According to r²SCAN, MgCd2Se3 in C2 (remark: doubtful: a label or description may not fit the structure that was computed) has an energy of mixing from CdSe and MgSe in the P3121 structure of 35.55 meV/atom.